DFT results

compound; space group; system; functional; remark; result
TiRhAu₂; P4/nmm; -; r2SCAN; -; main component Vzz of the EFG tensor at Rh -0.32 ×10²¹ V/m²
La₂TeF₄; R3̄m; -; r2SCAN; -; h⁺ polaron eff. mass 3.1 m_e
CaAu₃In₂; P6/mmm; -; r2SCAN; -; "absolute value of the nuclear quadrupole coupling constant of gold 78.7 MHz; highest nuclear quadrupole resonance frequency of gold 42.0 MHz"
Al₂CS; P4̄m2; -; r2SCAN; -; h⁺ polaron eff. mass 0.87 m_e
Bi2Ge3O9; P63/m; Al on Ge's site, in the growth that favours it most; r²SCAN with HSE06 band edges; -; formation energy with the Fermi level at midgap 0.48 eV
SrAu2Zn; Pnma; -; r2SCAN; -; "main component Vzz of the EFG tensor at Au -21.5 ×10²¹ V/m²; ηQ(Au) 0.80"
Mg2CdO3; P-3m1; interstitial Cd, in the growth that favours it most; r²SCAN with HSE06 band edges; -; formation energy E_f of the defect with charge +2 for a Fermi level at the top of the valence band 2.21 eV
Ba2Au6AlSi; Immm; -; r2SCAN; -; ηQ(Si) 0.01
RbCuMnSe₂; I4̄m2; -; r²SCAN + SOC; -; "anisotropy constant K 0.033 MJ/m³; MAE 0.025 meV per magnetic atom"
NiRuPt₂; Pmmm; -; r²SCAN + SOC; -; "anisotropy constant K 2.67 MJ/m³; MAE 0.46 meV per magnetic atom"
La₅PdTe₂; Pbam; -; r²SCAN+rVV10; -; "main component Vzz of the EFG tensor at Pd 5.86 ×10²¹ V/m²; ηQ(Pd) 0.69; absolute value of the nuclear quadrupole coupling constant of palladium 93.5 MHz; highest nuclear quadrupole resonance frequency of palladium 26.0 MHz; main component Vzz of the EFG tensor at Te 2.71 ×10²¹ V/m²; ηQ(Te) 0.91"
AuZn₃; Pmmn; -; r2SCAN; -; "main component Vzz of the EFG tensor at Au -2.76 ×10²¹ V/m²; ηQ(Au) 0.73; absolute value of the nuclear quadrupole coupling constant of gold 36.5 MHz; highest nuclear quadrupole resonance frequency of gold 19.8 MHz"
BaCu2O2; I41/amd; Mg on Cu's site; r²SCAN with HSE06 band edges; further charges may be stable; charge-state transition level (+/0) under the CBM 0.02 eV
AuPO4; I-4; -; r2SCAN; -; "main component Vzz of the EFG tensor at Au -4.13 ×10²¹ V/m²; ηQ(Au) 0.00; absolute value of the nuclear quadrupole coupling constant of gold 54.7 MHz; highest nuclear quadrupole resonance frequency of gold 27.3 MHz"
La₄Al₂S; C2/m; -; r2SCAN; -; "main component Vzz of the EFG tensor at Al -0.67 ×10²¹ V/m²; ηQ(Al) 1; absolute value of the nuclear quadrupole coupling constant of aluminum 2.37 MHz; highest nuclear quadrupole resonance frequency of aluminum 0.628 MHz; main component Vzz of the EFG tensor at S 0.46 ×10²¹ V/m²; ηQ(S) 0.22"
Ta₃Ru₅B₂; P4/mbm; p-type transport; HSE06 + SOC; -; Seebeck coefficient at 900 K and a carrier concentration of 1e+21 cm⁻³ -8 μV/K
Ba₇Bi(BO₃)₆; R3̄; -; r2SCAN; -; volume 15.3 Å^3/atom
monocalcium aluminate; P2₁/c; p-type transport; r²SCAN + SOC; The holes are so heavy that they may hop rather than move in bands, which the calculation assumes; maximum S²σ/τ at 900 K 3.7 ×10¹⁰ W/(m K² s)
HfNb₃O₆; R3̄; F_O defect, 18f site at (0.08, 0.5, 0.83), most favorable growth conditions for the defect; r²SCAN with HSE06 band edges; -; formation energy E_f of the defect with charge +1 for a Fermi level at the top of the valence band -0.15 eV
platinum tetrafluoride; Fdd2; S_F defect, site 16b, x/a = 0.12, y/b = 0.09, z/c = 0.26; r²SCAN with HSE06 band edges; -; unpaired electron count at charge -1 2
Co2Ni5Pt; Immm; -; r²SCAN + SOC; -; "orbital moment per Pt atom (M ∥ c) 0.086 μ_B; orbital moment μL of Co for spins parallel to the a axis 0.061 μ_B"
CsSeS₂; C2/c; -; r²SCAN+rVV10; -; "density of states at the Fermi energy 0.19 per eV per atom; Sommerfeld constant without mass enhancement 1.84 mJ/(mol K²)"
AuInSnSe3; Cmcm; electrons; HSE06 + SOC; -; Seebeck coefficient at 300 K and a carrier concentration of 1e+21 cm⁻³ -34 μV/K
Ti5VZn2; I4/mmm; -; r2SCAN; -; "Curie point Tc 169 K; mean-field ordering temperature 220 K; paramagnetic Curie–Weiss temperature 220 K; spin-wave bandwidth 130 meV"
Pt₂AuGe₄; R3̄m; -; r2SCAN; -; "main component Vzz of the EFG tensor at Pt 1.41 ×10²¹ V/m²; ηQ(Pt) 0.00; main component Vzz of the EFG tensor at Au -23.0 ×10²¹ V/m²; ηQ(Au) 0.00; absolute value of the nuclear quadrupole coupling constant of gold 304 MHz; highest nuclear quadrupole resonance frequency of gold 152 MHz"
Ba4Zn; I4/mmm; -; r2SCAN; -; "main component Vzz of the EFG tensor at Zn 1.16 ×10²¹ V/m²; ηQ(Zn) 0.18; absolute value of the nuclear quadrupole coupling constant of zinc 3.41 MHz; highest nuclear quadrupole resonance frequency of zinc 1.02 MHz"
TlMnTc₂O₈; C2/m; -; r2SCAN; -; "spin wave stiffness parameter Dsw 70 meV Å²; exchange stiffness 0.55 pJ/m"
rhombohedral barium titanate; -; F_O defect; r²SCAN with HSE06 band edges; further charges may be stable; charge-state transition level (+/0) under the CBM 0.37 eV
FePd₆Au; P4/mmm; -; r2SCAN; -; "main component Vzz of the EFG tensor at Au 2.39 ×10²¹ V/m²; ηQ(Au) 0.00; absolute value of the nuclear quadrupole coupling constant of gold 31.6 MHz; highest nuclear quadrupole resonance frequency of gold 15.8 MHz"
orthorhombic BaI₂(100) contacted by tetragonal NbAs(001); -; -; r²SCAN+rVV10 with HSE06 band edges; this method failed a lab check: a barrier's change between two metals on one substrate; n-SBH 1.42 eV
BiBrTe on In2Se3-tet; -; -; r²SCAN+rVV10; -; interface dipole energy -0.019 eV
cubic PbSe(110)/orthorhombic Si₂CN₄(100) heterojunction; -; -; r²SCAN+rVV10 with HSE06 band edges; this method missed its lab check; conduction band offset (PbSe relative to Si₂CN₄) -3.45 eV